DFT results

## In4AuPd3Ba2 in No. 115
DFT-r2SCAN results
density of states at the Fermi level with spin-orbit coupling: 0.54 per eV per atom